Compound & Space group & Method & G-modulus [GPa] & Young's modulus E [GPa] \\
\hline
Ag₂MgGeS₄ & I4̄2m & r²SCAN & 17 & 47 \\
GdAu₃O₆ & P3̄m1 & r²SCAN & 35 & 95 \\